First-principles data

With BLYP, we obtain for gamma-BrCu [F-43m] (+1.6% axial strain in the [110] direction) an E_strain of 0.621 meV/atom and an applied uniaxial stress (σ > 0 for tension) of 0.470 GPa. Calculations on LaNi2Ge2 [I4/mmm] with PBEsol yield a ΔEf of -0.73 eV atom⁻¹.